Crystal  Case  Theory  Remark  Result
thermal ALD of TaSi2 on Si-terminated TaSi2(10-12) from TaF5, then SiH3CH3  doses: 10 Pa for 2 s then 100 Pa for 10 s, with 5 s purges  a mean-field microkinetic model on r2SCAN+rVV10//rev-vdW-DF2 (worse than guessing on published processes)  this model missed its lab check; some by-products' volatility is assumed; saturation is unsure, as dense layers rebuild the surface; no growth of TaSi2, with solid TaC favoured; that may be false, as this functional puts deposition too far uphill; not yet steady  net Si GPC at 200 °C 0.00 atoms/nm²; net Ta GPC at 200 °C 0.00 atoms/nm²
thermal ALD process for WSi2 with WCl6 as the first precursor and SiH2I2 as the second reactant on Si-terminated tetragonal WSi2(112)  doses: 10 Pa for 2 s then 100 Pa for 10 s, with 5 s purges  a mean-field microkinetic model on rev-vdW-DF2 (worse than guessing on published processes)  this model missed its lab check; some by-products' volatility is assumed; saturation is unsure, as dense layers rebuild the surface; no growth of WSi2, with solid WCl3 favoured; that may be false, as this functional puts deposition too far uphill; not yet steady  net Si GPC at 100 °C 0.00 atoms/nm²; net W GPC at 100 °C 0.00 atoms/nm²
thermal atomic layer deposition of TiSi2 from TiBr4 and then SiH2I2 on the silicon-terminated C54-TiSi2(111) surface  doses: 10 Pa for 2 s then 100 Pa for 10 s, with 5 s purges  a mean-field microkinetic model on optB88-vdW//rev-vdW-DF2 (worse than guessing on published processes)  this model missed its lab check; saturation is unsure, as dense layers rebuild the surface; no growth of TiSi2; that may be false, as this functional puts deposition too far uphill  net Si GPC at 100 °C 0.00 atoms/nm²; net Ti GPC at 100 °C 0.00 atoms/nm²; net Si GPC at 300 °C 0.00 atoms/nm²; net Ti GPC at 300 °C 0.00 atoms/nm²